Within DFT (r2SCAN), vacancy-assisted tin migration in orthorhombic titanium monosilicide (TiSi) in Pnma (Si-site substitution plus Si vacancy, b < c < a cell convention) (remark: not checked against measurements) is found to have a solute–vacancy binding energy (positive = attractive) of 0.62 eV.